Simulation summary

Within LAK on r2SCAN geometries, an O atom (bonded to 2 In, 1 Ga and 1 Zn; 3.09 Å from the defect) at an O vacancy holding one H (charge -1; as H on metal; the missing O was bonded to 2 In and 1 Zn; nearest metals Zn at 1.7 Å, In at 1.7 Å, In at 2.3 Å, Zn at 3.2 Å and In at 3.3 Å) in low-density amorphous InGaZnO₄ (5.53 g/cm³) (remark: such values missed their lab check; a learned potential made the glass; metals trap two of the electrons, and in HSE06 such forms are almost never as stable as charge +1) is found to have a ¹⁷O quadrupolar coupling constant C_Q of -3.22 MHz.